Within r²SCAN, the point defect Pd_{i} in zinc-blende aluminium phosphide (remark: the spin is unsure; a lower state may be missing; this charge state isn't settled) is found to have a local magnetic moment on the Pd atom in charge state +1, within its PAW sphere of 0.17 μ_B.